Computed values

With r²SCAN+rVV10, we obtain for a (100) slab of cubic Zn$_4$TeSe$_3$ (P$\bar{4}$3m, #215) (top layer half a layer of Zn, then 2 Se and, on the other side, top layer half a layer of Zn, then TeSe) an average surface energy of 0.65 J m-2 and an average isotropic surface stress (positive = tensile) of 0.0 N/m.

With DFT-r2SCAN, we obtain for a (01$\bar{1}$1) slab of hexagonal perovskite Ba$_5$Ta$_4$O$_{15}$ (top layer BaO, then Ba and, on the other side, top layer Ba, then O) an average surface energy of 1.00 J m-2, an energy of filled surface states above the top of the valence band of 0.56 eV and an average isotropic surface stress (positive = tensile) of 1.4 N/m.